Computed values

| Crystal | Space group | System | Method | Remark | Result |
|---|---|---|---|---|---|
| Li2Ba2SbBi | P-6m2 | - | HSE06 hybrid DFT | - | conduction-band effective mass 0.34 m_0 |
| NpPt | Cmcm, #63 | (001) in-plane biaxial strain of +2% | HSE06 hybrid DFT | - | magnetization M 2.1 μ_B/atom |
| Fe5Ni6Al | Immm | - | EAM (force field) | - | mean atomic volume 12 Å³ per atom |
| Li3MgPd4Zn4 | Cm, #8 | - | r2SCAN meta-GGA | - | density of states within about 0.4 eV of the Fermi energy 0.251 states/eV per atom |
| FeZnSn2O6 | R3 | - | AM05 | - | density of states within about 0.2 eV of the Fermi energy 0.615 states/eV per atom; electron spin polarization in an energy window around EF -96.58 %; maximum local spin moment 3.676 μ_B |
| Mo2Nb3Ru2 | R-3m, #166 | - | PET-OMat-S (machine-learned potential) | without LO-TO splitting | highest Γ-point phonon frequency 236 cm-1 |
| Ir2Ga5 | C2/c | -3% uniaxial strain along [010] | GGA-PBEsol | - | computed band gap 0.0 eV |
| CoCr2Rh4V | I4/mmm, #139 | - | r2SCAN meta-GGA | doubtful | density of states within about 0.2 eV of the Fermi energy 1.049 states/eV per atom; electron spin polarization in an energy window around EF 3.43 %; maximum local spin moment 2.663 μ_B |
| LiMnPd2 | Fm-3m, #225 | - | TM | - | mean atomic volume 14 Å³ per atom |
| Ca2GeSnZn2 | P-6m2, #187 | - | GGA-PBEsol | - | enthalpy of formation -0.5 eV per atom |
| AlAu2Ca | P63/mmc, #194 | - | PET-OMAD-S (machine-learned potential) | - | mean atomic volume 20 Å³ per atom |
| CaLiP | P63/mmc | - | HSE06 hybrid DFT | - | computed minimum direct band gap 2.340 eV |